First-principles data

- low-density SiO₂ glass, one Ne atom, energetically preferred site in one glass model, centered 2.91 Å from the nearest atom of the unperturbed network, closest approach Ne–O at 2.93 Å, guest at rest: r2SCAN+rVV10 (remark: the glass is a bond-switching model) highest harmonic frequency of the guest (host atoms fixed) 100 cm^-1, harmonic wavenumber ν̃ of the 2nd highest guest mode in a rigid glass matrix 60 cm^-1, 3rd highest harmonic frequency from the guest-only partial Hessian 40 cm^-1